Simulation summary

We ran GGA-PBEsol on a (010)-oriented surface of orthorhombic LaO2 [Amm2, No. 38] (5.6 Å film) and found that its surface energy per unit area is 1.10 J/m^2. We ran PET-OMat-S (machine-learned potential) on a (001)-oriented surface of orthorhombic Au3KSn3 [Pmmn, No. 59] (9.3 Å film) and found that its surface energy per unit area is 0.43 J/m^2. We ran r²SCAN on a (10-10)-oriented surface of hexagonal Co3FeSc2 [P6_3/mmc, No. 194] (8.4 Å film) (remark: doubtful) and found that its surface energy per unit area is 1.98 J/m^2. We ran MACE-MPA-0 (machine-learned potential) on a (0001)-oriented surface of rhombohedral Cu3Si2 [R-3m, No. 166] (9.8 Å film) and found that its surface energy per unit area is 1.29 J/m^2. When a (110)-oriented surface of cubic Cs3H6Ir [Fm-3m, No. 225] (12.7 Å film) is calculated with LDA (remark: doubtful: it includes the strain energy of another functional's geometry), the surface energy per unit area is 0.35 J/m^2. We ran r²SCAN on the (10-10) surface of Hf6PtP2 [P-62m] (6.3 Å film) and found that its surface energy per unit area is 1.79 J/m^2. We ran LDA on a (100)-oriented surface of tetragonal CoGe2RuSr [I-4m2, No. 119] (8.2 Å film) (remark: doubtful: it includes the strain energy of another functional's geometry) and found that its surface energy per unit area is 1.67 J/m^2. We ran PET-OMat-S (machine-learned potential) on a (110)-oriented surface of tetragonal HfN2Sc [P4/mmm, No. 123] (9.0 Å film) and found that its surface energy per unit area is 1.20 J/m^2. We ran r2SCAN+SOC on a (110)-oriented surface of cubic CuMgPdZr [F-43m, No. 216] (11.3 Å film) (remark: doubtful: it includes the strain energy of another functional's geometry) and found that its surface energy per unit area is 1.48 J/m^2. When a (010)-oriented surface of orthorhombic Co5MoTi6 [Cmmm, No. 65] (18.8 Å film) is calculated with r2SCAN+rVV10, the surface energy per unit area is 2.39 J/m^2. We ran PET-OMat-S (machine-learned potential) on a (110)-oriented surface of tetragonal PdRuZr2 [P4/mmm, No. 123] (6.8 Å film) and found that its surface energy per unit area is 1.42 J/m^2. We ran GGA-PBEsol on a (110)-oriented surface of cubic AlCoRuTi [F-43m, No. 216] (8.3 Å film) and found that its surface energy per unit area is 2.72 J/m^2. When the (010) surface of PdNi2Ge2 [Pm] (9.2 Å film) is calculated with r²SCAN, the surface energy per unit area is 1.47 J/m^2. We ran PET-OMat-S (machine-learned potential) on the (11-20) surface of hexagonal La2O2S [P-3m1] (8.0 Å film) and found that its surface energy per unit area is 0.81 J/m^2. When the (010) surface of In2AlN2P [Imm2] (10.0 Å film) is calculated with GGA-PBEsol, the surface energy per unit area is 0.13 J/m^2. We ran r²SCAN on a (10-10)-oriented surface of hexagonal Ti5Zr [P-62m, No. 189] (8.9 Å film) and found that its surface energy per unit area is 2.11 J/m^2.